formula & symmetry & theory & result \\
\hline
CaY$_2$Zn$_9$ & R$\bar{3}$m, rhombohedral & DFT (r2SCAN) & mean atoms-in-molecules (AIM) basin volume for Ca 14.3 Å3; mean atoms-in-molecules (AIM) basin volume for Y 16.8 Å3; mean atoms-in-molecules (AIM) basin volume for Zn 18.7 Å3 \\
YbCu$_2$Mo$_3$O$_{12}$ & P2$_1$/m, monoclinic & r²SCAN+U & mean atoms-in-molecules (AIM) basin volume for Yb 12.5 Å3; mean atoms-in-molecules (AIM) basin volume for Cu 10.2 Å3; mean atoms-in-molecules (AIM) basin volume for Mo 10.4 Å3; mean atoms-in-molecules (AIM) basin volume for O 14.9 Å3 \\
YPt$_2$Ga$_2$ & P4/nmm, tetragonal & DFT (r2SCAN) & mean atoms-in-molecules (AIM) basin volume for Y 15.5 Å3; mean atoms-in-molecules (AIM) basin volume for Pt 24.0 Å3; mean atoms-in-molecules (AIM) basin volume for Ga 13.8 Å3 \\
Sc$_3$GeC & Pm$\bar{3}$m, cubic & DFT (r2SCAN) & mean atoms-in-molecules (AIM) basin volume for Sc 11.5 Å3; mean atoms-in-molecules (AIM) basin volume for Ge 35.7 Å3; mean atoms-in-molecules (AIM) basin volume for C 16.9 Å3 \\
LaY$_2$Cu & P4mm, tetragonal & DFT (r2SCAN) & mean atoms-in-molecules (AIM) basin volume for La 31.4 Å3; mean atoms-in-molecules (AIM) basin volume for Y 28.4 Å3; mean atoms-in-molecules (AIM) basin volume for Cu 27.1 Å3 \\
Zr$_4$SnTe$_5$ & C2/m, monoclinic & r²SCAN+rVV10 & mean atoms-in-molecules (AIM) basin volume for Zr 15.7 Å3; mean atoms-in-molecules (AIM) basin volume for Sn 32.0 Å3; mean atoms-in-molecules (AIM) basin volume for Te 38.5 Å3 \\
ScZrRuCu & P4mm, tetragonal & DFT (r2SCAN) & mean atoms-in-molecules (AIM) basin volume for Sc 10.9 Å3; mean atoms-in-molecules (AIM) basin volume for Zr 14.0 Å3; mean atoms-in-molecules (AIM) basin volume for Ru 23.3 Å3; mean atoms-in-molecules (AIM) basin volume for Cu 20.1 Å3 \\
Cs$_2$EuNb$_6$Br$_{18}$ & R$\bar{3}$, rhombohedral & r²SCAN+rVV10 & mean atoms-in-molecules (AIM) basin volume for Cs 36.5 Å3; mean atoms-in-molecules (AIM) basin volume for Eu 20.6 Å3; mean atoms-in-molecules (AIM) basin volume for Nb 14.8 Å3; mean atoms-in-molecules (AIM) basin volume for Br 32.9 Å3 \\
Ca2Ag4GaAl3 & P-4m2 & DFT (r2SCAN) & mean atoms-in-molecules (AIM) basin volume for Ca 14.9 Å3; mean atoms-in-molecules (AIM) basin volume for Ag 28.4 Å3; mean atoms-in-molecules (AIM) basin volume for Ga 20.1 Å3; mean atoms-in-molecules (AIM) basin volume for Al 14.3 Å3 \\
Ba$_2$AgP$_2$ & C2/m, monoclinic & r²SCAN+rVV10 & mean atoms-in-molecules (AIM) basin volume for Ba 27.3 Å3; mean atoms-in-molecules (AIM) basin volume for Ag 22.9 Å3; mean atoms-in-molecules (AIM) basin volume for P 30.1 Å3 \\
Rh$_4$CuAl$_3$ & R$\bar{3}$m, rhombohedral & DFT (r2SCAN) & mean atoms-in-molecules (AIM) basin volume for Rh 19.7 Å3; mean atoms-in-molecules (AIM) basin volume for Cu 10.5 Å3; mean atoms-in-molecules (AIM) basin volume for Al 5.0 Å3 \\
C20H24Cl4N6Zn2 & P-1 & r²SCAN+rVV10 & mean atoms-in-molecules (AIM) basin volume for N 16.2 Å3; mean atoms-in-molecules (AIM) basin volume for H 6.3 Å3; mean atoms-in-molecules (AIM) basin volume for Zn 12.2 Å3; mean atoms-in-molecules (AIM) basin volume for C 9.7 Å3; mean atoms-in-molecules (AIM) basin volume for Cl 34.3 Å3 \\
LaAlUO$_6$ & P$\bar{3}$1c, trigonal & DFT (r2SCAN) & mean atoms-in-molecules (AIM) basin volume for La 19.3 Å3; mean atoms-in-molecules (AIM) basin volume for Al 3.2 Å3; mean atoms-in-molecules (AIM) basin volume for U 14.3 Å3; mean atoms-in-molecules (AIM) basin volume for O 14.8 Å3 \\
TiVGeN & P$\bar{3}$m1, trigonal & DFT (r2SCAN) & mean atoms-in-molecules (AIM) basin volume for Ti 9.3 Å3; mean atoms-in-molecules (AIM) basin volume for V 9.2 Å3; mean atoms-in-molecules (AIM) basin volume for Ge 19.9 Å3; mean atoms-in-molecules (AIM) basin volume for N 10.7 Å3 \\
KNaPo$_5$ & Cm, monoclinic & r²SCAN+rVV10 & mean atoms-in-molecules (AIM) basin volume for K 22.6 Å3; mean atoms-in-molecules (AIM) basin volume for Na 12.4 Å3; mean atoms-in-molecules (AIM) basin volume for Po 46.5 Å3 \\
U$_3$Cu$_2$Sb$_3$ & P6$_3$/mmc, hexagonal & DFT (r2SCAN) & mean atoms-in-molecules (AIM) basin volume for U 23.9 Å3; mean atoms-in-molecules (AIM) basin volume for Cu 16.0 Å3; mean atoms-in-molecules (AIM) basin volume for Sb 33.2 Å3 \\
La$_2$YScSb$_4$ & P2/m, monoclinic & r²SCAN+rVV10 & mean atoms-in-molecules (AIM) basin volume for La 23.9 Å3; mean atoms-in-molecules (AIM) basin volume for Y 16.9 Å3; mean atoms-in-molecules (AIM) basin volume for Sc 13.1 Å3; mean atoms-in-molecules (AIM) basin volume for Sb 42.5 Å3 \\
Ca7Si3N2 & P2/m & DFT (r2SCAN) & mean atoms-in-molecules (AIM) basin volume for Ca 14.5 Å3; mean atoms-in-molecules (AIM) basin volume for Si 41.5 Å3; mean atoms-in-molecules (AIM) basin volume for N 19.3 Å3 \\
Tl$_2$GaCrF$_6$ & Pmmn, orthorhombic & r²SCAN+U & mean atoms-in-molecules (AIM) basin volume for Tl 29.8 Å3; mean atoms-in-molecules (AIM) basin volume for Ga 20.6 Å3; mean atoms-in-molecules (AIM) basin volume for Cr 7.5 Å3; mean atoms-in-molecules (AIM) basin volume for F 14.0 Å3 \\
CsPuGeSe$_4$ & P$\bar{1}$, triclinic & r²SCAN+rVV10 & mean atoms-in-molecules (AIM) basin volume for Cs 38.7 Å3; mean atoms-in-molecules (AIM) basin volume for Pu 21.8 Å3; mean atoms-in-molecules (AIM) basin volume for Ge 14.7 Å3; mean atoms-in-molecules (AIM) basin volume for Se 35.5 Å3 \\
Ca$_2$W$_2$N$_5$ & C2/m, monoclinic & DFT (r2SCAN) & mean atoms-in-molecules (AIM) basin volume for Ca 12.9 Å3; mean atoms-in-molecules (AIM) basin volume for W 11.9 Å3; mean atoms-in-molecules (AIM) basin volume for N 16.3 Å3 \\
Sc$_5$Co$_4$Al & P4/mmm, tetragonal & DFT (r2SCAN) & mean atoms-in-molecules (AIM) basin volume for Sc 11.1 Å3; mean atoms-in-molecules (AIM) basin volume for Co 20.9 Å3; mean atoms-in-molecules (AIM) basin volume for Al 24.7 Å3 \\
La$_3$Pt$_4$Au$_2$ & C2/m, monoclinic & DFT (r2SCAN) & mean atoms-in-molecules (AIM) basin volume for La 20.6 Å3; mean atoms-in-molecules (AIM) basin volume for Pt 24.6 Å3; mean atoms-in-molecules (AIM) basin volume for Au 24.2 Å3 \\
Sc$_5$Rh$_4$Cu & P4/mmm, tetragonal & DFT (r2SCAN) & mean atoms-in-molecules (AIM) basin volume for Sc 10.4 Å3; mean atoms-in-molecules (AIM) basin volume for Rh 23.3 Å3; mean atoms-in-molecules (AIM) basin volume for Cu 21.2 Å3 \\
MnFe$_2$Ir$_5$ & Pbam, orthorhombic & DFT (r2SCAN) & mean atoms-in-molecules (AIM) basin volume for Mn 9.5 Å3; mean atoms-in-molecules (AIM) basin volume for Fe 9.4 Å3; mean atoms-in-molecules (AIM) basin volume for Ir 16.2 Å3 \\
Sc$_6$Si$_2$SeS$_3$ & C2/m, monoclinic & DFT (r2SCAN) & mean atoms-in-molecules (AIM) basin volume for Sc 11.1 Å3; mean atoms-in-molecules (AIM) basin volume for Si 28.8 Å3; mean atoms-in-molecules (AIM) basin volume for Se 28.1 Å3; mean atoms-in-molecules (AIM) basin volume for S 25.9 Å3 \\
Y2Ag2Au & I4/mmm & DFT (r2SCAN) & mean atoms-in-molecules (AIM) basin volume for Y 15.8 Å3; mean atoms-in-molecules (AIM) basin volume for Ag 23.5 Å3; mean atoms-in-molecules (AIM) basin volume for Au 31.1 Å3 \\
BaSnS$_2$ & Pm, monoclinic & r²SCAN+rVV10 & mean atoms-in-molecules (AIM) basin volume for Ba 25.6 Å3; mean atoms-in-molecules (AIM) basin volume for Sn 25.1 Å3; mean atoms-in-molecules (AIM) basin volume for S 30.4 Å3 \\
lead barysilite (Pb$_3$Si$_2$O$_7$) & - & DFT (r2SCAN) & mean atoms-in-molecules (AIM) basin volume for Pb 25.5 Å3; mean atoms-in-molecules (AIM) basin volume for Si 2.8 Å3; mean atoms-in-molecules (AIM) basin volume for O 15.7 Å3 \\
thiospinel CuHf$_2$S$_4$ & - & DFT (r2SCAN) & mean atoms-in-molecules (AIM) basin volume for Cu 13.9 Å3; mean atoms-in-molecules (AIM) basin volume for Hf 12.6 Å3; mean atoms-in-molecules (AIM) basin volume for S 24.6 Å3 \\
CuAl2-type Cr$_2$B & - & DFT (r2SCAN) & mean atoms-in-molecules (AIM) basin volume for Cr 9.5 Å3; mean atoms-in-molecules (AIM) basin volume for B 8.7 Å3 \\
Ag$_2$TeS$_3$ & Cc, monoclinic & DFT (r2SCAN) & mean atoms-in-molecules (AIM) basin volume for Ag 21.5 Å3; mean atoms-in-molecules (AIM) basin volume for Te 23.5 Å3; mean atoms-in-molecules (AIM) basin volume for S 25.1 Å3 \\